Simulation summary

formula, space group, system, theory, remark, result
delafossite PrCuO2, -, +2% axial strain along [1-100] at fixed cross-section, PBE, -, ⟨dNN⟩ 1.972 Å; minimum first-shell distance around O 1.828 Å; longest O bond length in the first coordination shell 1.828 Å
cubic sodium tantalum oxide, -, "+3% biaxial strain parallel to (001), zero out-of-plane strain", LDA, -, ⟨dNN⟩ 2.157 Å; minimum first-shell distance around Na 2.817 Å; longest Na bond length in the first coordination shell 2.859 Å
ordered Zr0.5Ti0.5N, R-3m, "+2% biaxial strain parallel to (0001), zero out-of-plane strain", PBEsol, -, ⟨dNN⟩ 2.204 Å; minimum first-shell distance around Zr 2.268 Å; longest Zr bond length in the first coordination shell 2.268 Å
Ba2CrReO6, Fm-3m, in the unit cell of Sr2CrReO6, PBEsol, doubtful, ⟨dNN⟩ 2.095 Å; mean distance d_avg of the 12 nearest atoms from the Ba site 2.746 Å
ordered MgSe0.75S0.25, Pm-3m, "+2.4% shear, axes [001] and [110]", PBE, -, ⟨dNN⟩ 2.719 Å; minimum first-shell distance around Se 2.719 Å; longest Se bond length in the first coordination shell 2.719 Å
SnSSe, -, "sheet, on the lattice of TiSSe", PBE, -, ⟨dNN⟩ 2.575 Å; thickness t measured between outermost atomic centres 3.276 Å; mean distance d_avg of the 6 nearest atoms from the Sn site 2.592 Å
GeSn2S3Se3, -, 2D form, r2SCAN, -, ⟨dNN⟩ 2.523 Å; thickness t measured between outermost atomic centres 2.976 Å; lattice parameter a 6.367 Å; mean distance d_avg of the 3 nearest atoms from the Ge site 2.466 Å
CuRh2Se4, Fd-3m, "+1.6% biaxial strain parallel to (001), zero out-of-plane strain", r2SCAN, -, ⟨dNN⟩ 2.453 Å; minimum first-shell distance around Rh 2.501 Å; longest Rh bond length in the first coordination shell 2.508 Å
Al4PAs2Sb, Pmm2, "+1% uniaxial strain along [001], other dimensions held", PBEsol, -, ⟨dNN⟩ 2.474 Å; minimum first-shell distance around Al 2.420 Å; longest Al bond length in the first coordination shell 2.620 Å
Sc3Y2AlN6, C2/m, in the unit cell of Sc3In2AlN6, PBEsol, -, ⟨dNN⟩ 2.178 Å; mean distance d_avg of the 6 nearest atoms from the Y site 2.312 Å
MnCoC2O6, R-3, "-2.25% biaxial strain parallel to (0001), zero out-of-plane strain", PBE, -, ⟨dNN⟩ 1.460 Å; minimum first-shell distance around O 1.295 Å; longest O bond length in the first coordination shell 1.295 Å
SbZn3, Pm-3m, on the lattice of TiZn3, PBEsol, -, ⟨dNN⟩ 2.727 Å; mean distance d_avg of the 12 nearest atoms from the Sb site 2.727 Å
Cd2ScAl3O8, R-3m, in the unit cell of Zn2ScAl3O8, PBEsol, -, ⟨dNN⟩ 1.916 Å; mean distance d_avg of the 4 nearest atoms from the Cd site 2.060 Å
La2YAl3O9, P-3m1, +1.6% axial strain along [11-20] at fixed cross-section, r2SCAN, -, ⟨dNN⟩ 2.032 Å; minimum first-shell distance around O 1.876 Å; longest O bond length in the first coordination shell 1.895 Å
ordered CoGe0.5Si0.5, Pmn2_1, in the unit cell of Pt2GeSi, PBEsol, -, ⟨dNN⟩ 2.432 Å; mean distance d_avg of the 10 nearest atoms from the Co site 2.718 Å
MoSSe, -, "2D form, +1% in-plane biaxial strain", r2SCAN, -, ⟨dNN⟩ 2.458 Å; thickness t measured between outermost atomic centres 3.185 Å; minimum first-shell distance around S 2.423 Å; longest S bond length in the first coordination shell 2.423 Å
ordered W0.25Mo0.75N, P-6m2, +3% axial strain along [1-100] at fixed cross-section, LDA, -, ⟨dNN⟩ 2.146 Å; minimum first-shell distance around W 2.126 Å; longest W bond length in the first coordination shell 2.146 Å
PbGa2O4, Cc, "+1.5% biaxial strain parallel to (001), zero out-of-plane strain", PBE, -, ⟨dNN⟩ 1.933 Å; minimum first-shell distance around Pb 2.303 Å; longest Pb bond length in the first coordination shell 2.444 Å
CrMo3O12, Pm, on the lattice of WMo3O12, rVV10, doubtful, ⟨dNN⟩ 1.755 Å; mean distance d_avg of the 5 nearest atoms from the Cr site 1.863 Å
HfSTe, P-6m2, on the lattice of ReSTe, PBE+D3(BJ), -, ⟨dNN⟩ 2.682 Å; mean distance d_avg of the 6 nearest atoms from the Hf site 2.682 Å
NiBN2, P-6m2, in the unit cell of FeBN2, rev-vdW-DF2, -, ⟨dNN⟩ 1.630 Å; mean distance d_avg of the 3 nearest atoms from the Ni site 1.630 Å
Al3AsSb2, P3m1, "+3% shear, axes [0001] and [1-100]", PBEsol, -, ⟨dNN⟩ 2.558 Å; minimum first-shell distance around As 2.468 Å; longest As bond length in the first coordination shell 2.560 Å
NaGeNO, Pca2_1, "+3% shear, axes [001] and [010]", PBEsol, -, ⟨dNN⟩ 1.913 Å; longest Ge bond length in the first coordination shell 1.877 Å
ZrWTaC3, P3m1, in the unit cell of TiWTaC3, PBEsol, -, ⟨dNN⟩ 2.162 Å; mean distance d_avg of the 6 nearest atoms from the Zr site 2.239 Å